Crystal; Case; Method; Remark; Co 2p3/2 chemical shift referenced to the substrate's own Co 2p3/2 line [eV]; Co 2p3/2 CLS in the initial-state approximation, relative to the substrate peak [eV]; Co 2p3/2 core-level shift from the substrate line (final-state part only) [eV]
clean (0001) surface of cobalt; "surface Co atom (bonded to H and 9 Co, and to B of the adsorbate; 0.1 Å above the adsorbate-free surface's top heavy atom; one of 2 alike) beside the adsorbed product of the step B2H6 → H* + B2H5* (B2H6 dissociates at its B-H bond), coverage = 1.19/nm2"; r2SCAN ΔSCF on r2SCAN+rVV10 geometries; "its lab check passed, but had no case like this; the product may have lower forms; about the mean of a spin-split line"; -0.05; -0.11; 0.06